First-principles data

We ran r²SCAN on ReIn6O12 (R-3) and found that its average Bader volume of In is 11.9 Å3, its average Bader volume of Re is 9.5 Å3 and its average Bader volume of O is 12.8 Å3.